formula; symmetry; case; theory; remark; result; measured
ordered CdSe0.5S0.5; Pmn2_1, No. 31; -; r2SCAN; -; formation energy from the elements -0.77 eV per atom; -
monoclinic zirconium oxide (010) surface; -; 7.9 Å film; LDA; -; electron affinity (EA) 1.90 eV; ZrO2 (phase not stated): electron affinity = 2.5 eV
YInScAlO6; R3, No. 146; -; PBEsol; -; formation energy from the elements -2.99 eV per atom; -
lithium cobaltate (LiCoO2); P6_3mc, No. 186; (11-20) face, 7.1 Å film; PBE; -; "mean nearest-neighbour distance 1.887 Å; film thickness t from the outermost nuclear positions 5.554 Å; shortest interatomic distance d_min 1.839 Å"; -
CdAl; R-3m, No. 166; -; PBE+D3; -; density of electronic states g(E) within roughly 0.2 eV on either side of the Fermi level 0.363 states/eV per atom; -
open-framework Si (Si24); Cmcm; -; r2SCAN; -; "theoretical largest Eg near the Fermi energy 0.704 eV; theoretical E_LUMO − E_HOMO 0.704 eV"; band gap = 1.3 eV (orthorhombic o-Si24 (CAS zeolite type), quasidirect, approximate)
ordered AlP0.5As0.5; R3m, No. 160; S_As, 1 in 7; PBEsol; doubtful: it includes the strain energy of another functional's geometry; substitution energy E_sub -0.17 eV; -
NaCl-type scandium monophosphide; -; -; PBE; -; a-axis lattice constant 5.315 Å; a = 5.312 Å (NaCl type)
Ge8SSe5Te2; Pm, No. 6; -; rev-vdW-DF2; -; atomic volume 24.3 Å3/atom; -
HfZr2TaO8; I-42m, No. 121; -; MACE-MPA-0 (machine-learned potential); -; atomic volume 11.4 Å3/atom; -
ordered In0.75Al0.25As; Cm, No. 8; -; PBE; -; theoretical VBM–CBM gap 0.00 eV; -
TiVO4 (100) surface; I-4m2, No. 119; 3.7 Å film; PBEsol; -; WF 4.73 eV; -
ordered ZnSe0.5Te0.5; P3m1, No. 156; -; HSE06; -; "theoretical largest Eg near the Fermi energy 1.470 eV; theoretical E_LUMO − E_HOMO 1.470 eV"; ZnSe0.5Te0.5 (alloy, F-43m): band gap = 2.3 eV
Rb2SiF6; Fm-3m; (110) surface, 12.2 Å film; PBEsol; doubtful: it includes the strain energy of another functional's geometry; surface energy per unit area 0.17 J m⁻²; -
zirconium monogermanide (ZrGe); P6_3/mmc, No. 194; (10-10) face, 6.6 Å film; PBEsol; -; WF 4.10 eV; -
zirconium orthogermanate (ZrGeO4); -; thin film exposing the (001) face, about 10 Å thick, with Se for the outermost O; PBE0@PBE; -; theoretical VBM–CBM gap 2.00 eV; -
Sc2AsPO8; I-4m2, No. 119; -; PBEsol; -; "directionally averaged hole effective mass (harmonic mean) 3.042 m₀; G_VRH 75.58 GPa; aggregate Young's modulus Y (VRH) 195.9 GPa; highest Γ-point phonon frequency of the simulation cell 1029 cm⁻¹; E_mix (ref. ScPO4 and ScAsO4, both I41/amd) 6.302 meV per atom; Poisson's ratio νH in the Hill approximation 0.296"; -
NbWTe4; -; two-dimensional crystal; LDA; doubtful; density of electronic states g(E) within roughly 0.4 eV on either side of the Fermi level 0.575 states/eV per atom; -
FePI; Pmn2_1, No. 31; neutral Fe_P, 24-atom cell, from the pure elements; PBEsol; -; ΔEf 2.70 eV; -
K4ZnP2 (11-20) surface; R-3m, No. 166; 8.5 Å film; LAK; -; electron affinity (EA) 2.39 eV; -
hexagonal cadmium(II) telluride (11-20) surface; -; 9.3 Å film; revPBE+D3(BJ); -; ionization energy 5.00 eV; CdTe (F-43m): ionisation energy = 5.9 eV (photoemission threshold)
AgCoO2; R-3m; (11-20) surface, 8.5 Å film; PBE; doubtful: the gap is so narrow that the bands may be crossed or inverted; theoretical min. direct gap 0.070 eV; -
SnPt2S3Se3; P3m1, No. 156; neutral Sn_i, 36-atom cell, from the pure elements; r²SCAN+rVV10; doubtful: it includes the strain energy of another functional's geometry; ΔEf 1.28 eV; -
AgAl3; -; thin film exposing the (100) face, about 10 Å thick ({111} on the underlying cubic axes); PBE; -; density of electronic states g(E) within roughly 0.2 eV on either side of the Fermi level 0.348 states/eV per atom; -